Q: What does r2SCAN+rVV10 give for CsKSr2Cl6 in Pmmn?
A: The magnetic moment is 0.00 μ_B/atom.

Q: What does r²SCAN give for Hg$_{4}$Mn in C2/m, monoclinic?
A: The magnetic moment is 0.00 μ_B/atom.

Q: What does r²SCAN give for RhLiSe$_{2}$ in R3m, rhombohedral?
A: The magnetic moment is 0.00 μ_B/atom.

Q: What does HSE06 give for CsCrCl$_{3}$ (cesium chromium trichloride) in Cmcm, orthorhombic?
A: The magnetic moment is 0.00 μ_B/atom.

Task: estimate the vdW-DF3-opt2 result for anti-CdCl2-type cesium oxide in R-3m, rhombohedral.
Answer: magnetic moment 0.00 μ_B/atom

Task: estimate the r2SCAN+U result for LiCrO2 in I41/amd.
Answer: magnetic moment 0.00 μ_B/atom

Q: What does r2SCAN+D4 give for La$_{3}$SbO$_{3}$F$_{3}$ in R-3m, rhombohedral?
A: The magnetic moment is 0.00 μ_B/atom.

Task: estimate the PBE result for RhNi$_{2}$Te$_{2}$ in P2$_{1}$/m, monoclinic.
Answer: magnetic moment 0.00 μ_B/atom

Q: What does r²SCAN give for Be$_{2}$LiNaK$_{2}$F$_{8}$ in P-3m1, trigonal?
A: The magnetic moment is 0.00 μ_B/atom.

Q: What does HSE06 give for Pb$_{3}$Cl$_{5}$F in Imm2, orthorhombic?
A: The magnetic moment is 0.00 μ_B/atom.

Task: estimate the PBE result for ErCo2B2 in C2/c (remark: 4f moments left out).
Answer: magnetic moment 0.00 μ_B/atom

Task: estimate the r²SCAN result for LaCu2Zn3 in P6/mmm.
Answer: magnetic moment 0.00 μ_B/atom

Q: What does r²SCAN give for VNa$_{2}$CsO$_{4}$ in I-42m, tetragonal?
A: The magnetic moment is 0.00 μ_B/atom.

Q: What does r²SCAN give for Rb$_{2}$SnF$_{6}$ (rubidium hexafluorostannate) in P-3m1, trigonal?
A: The magnetic moment is 0.00 μ_B/atom.

Task: estimate the r2SCAN+U result for K4V7O16 in Cm (remark: the magnetic order is undecided).
Answer: magnetic moment 0.11 μ_B/atom

Task: estimate the r2SCAN+rVV10 result for Mn$_{2}$CsAsS in P4/mmm, tetragonal.
Answer: magnetic moment 0.00 μ_B/atom